Q: What does LDA give for rock-salt InP (space group Fm-3m) (+1% biaxial strain in the (110) plane)?
A: The density of states within about 0.2 eV of the Fermi energy is 0.522 states/eV per atom, the average band velocity magnitude at E_F is 7.752 10⁵ m/s, the energy relative to the unstrained structure is 1.919 meV per atom and the half-trace of the in-plane stress tensor (compression negative) is 1.624 GPa.

Q: What does PBEsol give for Ta3Nb3Pt2 (space group R32, No. 155) (remark: doubtful)?
A: The phonon-limited basal-plane resistivity at 300 K is 326.0 μΩ-cm, the phonon-limited resistivity along the c axis at 300 K is 305.5 μΩ-cm, the λ is 2.326 and the mean free path of electrons at 300 K is 0.771 nm.

Task: estimate the r2SCAN result for Li2RaPbSe4 (space group I-42m) (on the lattice of Li2RaGeSe4) (remark: without LO-TO splitting).
Answer: highest optical phonon frequency at Γ 326 cm⁻¹

Task: estimate the Stillinger-Weber (force field) result for HgZn3S3Se (space group R3m).
Answer: Voigt–Reuss–Hill shear modulus 32.63 GPa, E_Hill 86.93 GPa, elastic modulus C11 134.9 GPa, elastic modulus C12 66.63 GPa, elastic modulus C13 59.54 GPa and elastic modulus C33 135.8 GPa

Task: estimate the PBEsol result for BaRhAu2 (space group R-3m, No. 166).
Answer: direction-averaged resistivity scaling figure of merit (ρ_0λ) 15.31 10⁻¹⁶ Ω m², product of resistivity and electron mean free path in the ab plane 11.22 10⁻¹⁶ Ω m², c-axis resistivity–mean free path product 56.71 10⁻¹⁶ Ω m² and Voigt-Reuss-Hill Poisson ratio ν_VRH 0.321

Q: What does HSE06 give for Cs2GaF5 (space group P4/mmm, No. 123)?
A: The calculated band-gap energy is 7.61 eV.

Task: estimate the EAM (force field) result for TaMo5 (space group Cmmm, No. 65).
Answer: min. optical phonon freq. at Γ (imag. as negative) 143.0 cm⁻¹

Q: What does M06-SX give for Ti4CN3 (space group Cmmm, No. 65)?
A: The density of states within about 0.2 eV of the Fermi energy is 0.218 states/eV per atom.

Q: What does HSE06+D3(BJ) give for WTiSe3Te (space group P3m1, No. 156) (-4.5% biaxial strain in the (0001) plane, other dimensions held)?
A: The calculated band-gap energy is 0.00 eV.

Q: What does LDA give for TeO2F2 (space group P4/mmm, No. 123)?
A: The calculated band-gap energy is 0.20 eV.

Task: estimate the PBEsol result for BaMg2S3 (space group Immm, No. 71).
Answer: min. optical phonon freq. at Γ (imag. as negative) 70.99 cm⁻¹

Q: What does MS-PBEl give for SiGe (space group C2/c, No. 15)?
A: The V/N is 21.5 Å^3/atom.

Q: What does PET-OMAD-S (machine-learned potential) give for Au2SiSe3 (space group Cmc2_1, No. 36)?
A: The K_0 is 18 GPa.

Q: What does PBEsol give for CsBe4P2As (space group P4/mmm, No. 123)?
A: The ΔH_f is -0.32 eV atom⁻¹.

Task: estimate the PET-OMat-S (machine-learned potential) result for Cu4Ni2Sn3Sb3 (space group R32, No. 155) (+2% biaxial strain in the (11-20) plane).
Answer: energy relative to the unstrained structure 5.051 meV per atom and half-trace of the in-plane stress tensor (compression negative) 2.211 GPa

Task: estimate the PBEsol result for NiCu2Sn4 (space group C2/m, No. 12) (-1% uniaxial strain along [001]).
Answer: min. optical phonon freq. at Γ (imag. as negative) 74.24 cm⁻¹

Q: What does vdW-DF3-opt2 give for CaSn2S3 (space group I4/mmm, No. 139) (+1% uniaxial strain along [100])?
A: The V/N is 24.0 Å^3/atom.

Task: estimate the HSE06 result for Na2CuAg3Cl6 (space group C2, No. 5).
Answer: calculated band-gap energy 2.77 eV

Q: What does r2SCAN give for Pd3PtSn4 (space group Pm)?
A: The unit cell dimension a is 6.133 Å, the b-axis lattice constant is 3.938 Å, the lattice parameter c is 6.460 Å, the ρ is 10.53 g/cc, the ⟨d_NN⟩ is 2.664 Å and the lattice parameter β (conventional cell) is 90.01 deg.

Q: What does r2SCAN give for CoNi5 (space group P4/mmm, No. 123) (-1.6% uniaxial strain along [110])?
A: The min. optical phonon freq. at Γ (imag. as negative) is 109.0 cm⁻¹.

Q: What does MACE-MPA-0 (machine-learned potential) give for Ba2PtAl2 (space group R-3m, No. 166)?
A: The Voigt–Reuss–Hill shear modulus is 6.77 GPa, the E_Hill is 17.57 GPa, the elastic modulus C11 is 77.21 GPa, the elastic modulus C12 is 36.60 GPa, the elastic modulus C13 is -1.41 GPa and the elastic modulus C33 is 4.24 GPa.

Task: estimate the HSE06 result for BaAg2GeS2Te2 (space group C2, No. 5).
Answer: V/N 28.8 Å^3/atom

Q: What does PET-MAD-S 1.6 (machine-learned potential) give for Pb5C4Ge (space group I-4, No. 82)?
A: The elastic modulus C44 is 55.91 GPa, the Voigt-Reuss-Hill Poisson ratio ν_VRH is 0.257, the polycrystalline P-wave velocity is 3.728 km/s, the transverse sound velocity v_t of the polycrystalline aggregate is 2.133 km/s and the elastic Debye temperature θ_D is 255.3 K.

Q: What does GFN1-xTB (tight binding) give for zinc blende gallium mononitride (space group F-43m, No. 216) (-0.8% biaxial strain in the (001) plane)?
A: The energy relative to the unstrained structure is 0.779 meV per atom and the half-trace of the in-plane stress tensor (compression negative) is -1.210 GPa.